Calculated properties

Task: estimate the RPBE//rev-vdW-DF2 result for the reaction cyclo[C(CH2)CHCHCHCH]* → cyclo[C(CH)CHCHCHCH]* + H* on Ru(0001) (remark: not checked against measurements).
Answer: reaction energy E_rxn, non-interacting separate adsorbates 0.31 eV